First-principles data

| Crystal | Symmetry | Case | Theory | Result |
|---|---|---|---|---|
| aluminum zirconium carbide Al₄Zr₂C₅ | R-3m, no. 166 | substitutional tin impurity at the aluminum site (Sn_{Al}) (site 2 of 2), doped with 25% tin | DFT-PBEsol | average DOS within approximately ±0.4 eV of the Fermi level 0.108 states/eV per atom |
| Nb₆BC₃ | Amm2, no. 38 | - | DFT (r2SCAN) | average DOS within approximately ±0.4 eV of the Fermi level 0.376 states/eV per atom; energy relative to the composition-weighted average of Nb₃B₂ and Nb₃C₂ in their P4/mbm forms 19.11 meV per atom |
| ordered W₀.₇₅Mo₀.₂₅Si₂ | P2/m, no. 10 | neutral tungsten vacancy (V_{W}) (site 1 of 2), 24 atoms per supercell | DFT-PBEsol | average DOS within approximately ±0.4 eV of the Fermi level 0.115 states/eV per atom |
| TaW2MoS8 | Pmm2 | Ga substituting for W (site 1 of 2), 1 in 4 | DFT-PBE | average DOS within approximately ±0.4 eV of the Fermi level 0.244 states/eV per atom |
| Mo3Al5 | Pmmm | Nb substituting for Mo (next to 8 Al and 4 Mo), 8.33% Nb | LDA (VWN) | average DOS within approximately ±0.4 eV of the Fermi level 0.632 states/eV per atom |
| lanthanum aluminum iodide La₂Al₂I | P6₃/mmc, no. 194 | neutral iodine vacancy (V_{I}), 40 atoms per supercell | DFT-PBEsol | average DOS within approximately ±0.4 eV of the Fermi level 0.561 states/eV per atom |
| PtSnS₂Te₂ | P2/m, no. 10 | substitutional bromine impurity at the tellurium site (Br_{Te}), doped with 25% bromine | rev-vdW-DF2 | average DOS within approximately ±0.4 eV of the Fermi level 0.338 states/eV per atom |
| tantalum tungsten molybdenum nitride TaWMo₂N₄ | P2/m, no. 10 | neutral tungsten on the molybdenum site (W_{Mo}) (site 1 of 2), 32 atoms per supercell | DFT (r2SCAN) | average DOS within approximately ±0.4 eV of the Fermi level 0.413 states/eV per atom |